DFT results

DFT-HSE06 predicts that Cl incorporated on the C sublattice next to Ga incorporated on the Si sublattice in 4H-SiC (4H polytype, charge +1, spin 1/2, on the hexagonal site of C and the hexagonal site of Si, about Cs symmetry, nucleus: Si with 4 C at 1.89 to 1.91 Å and 1 Si at 2.63 Å, 2.63 Å from the atom with the most spin) (remark: the isotropic part lacks core polarization) has a weakest principal silicon-29 hyperfine coupling of 1.94 MHz, an intermediate-magnitude principal value of the ²⁹Si hyperfine tensor of 5.79 MHz and a largest-magnitude principal value of the ²⁹Si hyperfine tensor of 5.82 MHz. DFT-HSE06 gives a Rh interstitial defect in diamond cubic Si (Fd3̄m, #227) (charge +1, spin 1, about Td symmetry, nucleus: Si with 4 Si at 2.35 Å, 4.75 Å from the atom with the most spin, mean of 4 alike) (remark: the isotropic part lacks core polarization) a weakest principal silicon-29 hyperfine coupling of 0.90 MHz, an intermediate-magnitude principal value of the ²⁹Si hyperfine tensor of 1.16 MHz and a largest-magnitude principal value of the ²⁹Si hyperfine tensor of 1.16 MHz.